Li2IBr (P4/mmm) by DFT (r2SCAN) → formation energy -1.64 eV atom⁻¹
AsGaInP (#156) by DFT-PBEsol → unit-cell parameter a 4.068 angstrom, c lattice constant 6.705 angstrom, crystal density 5.018 g cm⁻³, average nearest-neighbor distance 2.431 angstrom
V2H (C222) by PET-MAD-S 1.6 (machine-learned potential) → average volume per atom 9.7 Å³ per atom
GeSn3Te8 (#10) by PBE+D3(BJ) → formation energy -0.11 eV atom⁻¹
TaWMo2N2 (P21/m), -1.5% uniaxial strain along [100] by DFT-PBEsol → electronic DOS in a window of about ±0.4 eV centered on the Fermi energy 0.324 states/eV per atom, uniaxial normal stress (compression negative) -6.066 GPa
CoFePdRh (#47) by DFT-PBEsol → total magnetic moment per atom 1.44 μB per atom
Hf3Zr (#25) by MACE-MPA-0 (machine-learned potential) → average volume per atom 22.7 Å³ per atom
BaFe2TiO6 (R3), -1% uniaxial strain along [0001] by SCAN (remark: doubtful) → m_e* 5.31 m_0
delafossite CuLaO2 (#166) by DFT-PBE → calculated band gap 2.49 eV
AgH2NaO2 (#18), under uniaxial strain of +3% in the [100] direction by DFT-PBEsol (remark: doubtful: the differences between the cells may be largely numerical noise or rounding) → directionally averaged hole effective mass (harmonic mean) 1.462 m_0
TiO2-II (Pbcn) by GFN1-xTB (tight binding) (remark: doubtful) → m_e* 4.16 m_0; vs measured: TiO2 (anatase, I41/amd): electron mass = 1 m_e (approximate)
HfSe6Sn2, ultrathin sheet by PBE+SOC → calculated smallest direct gap 0.562 eV
GeSiTa2 (#25), under uniaxial strain of +1.5% in the [010] direction by DFT-PBEsol → electronic DOS in a window of about ±0.2 eV centered on the Fermi energy 0.352 states/eV per atom, mean Fermi speed 7.167 10⁵ m/s, ΔE vs. the undeformed cell 2.203 meV atom⁻¹, uniaxial normal stress (compression negative) 3.066 GPa
GaAlN2 (P3m1) by DFT (r2SCAN) → calculated smallest direct gap 3.378 eV
AuPt7 (#225) by EAM (force field) → polycrystalline longitudinal elastic wave velocity v_l 3.985 km/s, isotropic aggregate V_S 1.572 km/s, θ_D^el 213.7 K
InN6Sc5 (#10), under uniaxial strain of +1% in the [010] direction by DFT-PBE → calculated band gap 0.52 eV